6H-CaAlSi (geometry optimized at the r²SCAN level) was studied in LAK + Boltzmann transport with a constant relaxation time (remark: the same calculation in r2SCAN missed its lab check on Hall coefficients for a constant mean free path; the mean Hall coefficient's sign depends on the scattering that is assumed; so anisotropic that a polycrystal's value can lie far from the mean), where its ordinary Hall coefficient for B ∥ a and ωcτ ≪ 1 at 295 K (RH < 0 for electrons) equals 2.99 ×10⁻¹⁰ m³/C, its normal Hall coefficient at 295 K in a weak magnetic field parallel to c (negative for n-type conduction) equals -0.608 ×10⁻¹⁰ m³/C and its direction-averaged ordinary low-field Hall coefficient RH at 295 K (negative for electrons) equals 1.79 ×10⁻¹⁰ m³/C.